r2SCAN run on ErFO3Se in P21/c finished: Er root mean square displacement (1D RMSD) at 298 K = 0.071 Å, Se root mean square displacement (1D RMSD) at 298 K = 0.074 Å, O root mean square displacement (1D RMSD) at 298 K = 0.096 Å, F root mean square displacement (1D RMSD) at 298 K = 0.103 Å